First-principles data

Cl on the O site adjacent to Zn on the Ga site in monoclinic Ga₂O₃ (in its lowest form at each charge) was studied in HSEsol (remark: not checked against measurements), where its ε(2+/1+) − Ev equals 0.40 eV, its pressure dependence of the (+2/+1) level above EV, d(ET − EV)/dP equals 7 meV/GPa and its pressure coefficient of the depth of the (+2/+1) charge transition level below the conduction band edge equals 37 meV/GPa. Within DFT (r2SCAN), N on the S site in molybdenite (MoS₂) (P6₃/mmc) (net spin 1 μB at charge 0 and 0 μB at charge -1) (remark: depends on the cell's size; this method missed its lab check) is found to have an acceptor ionization energy (0/1-) of 0.12 eV and an Ec − ε(0/1-) of 0.87 eV.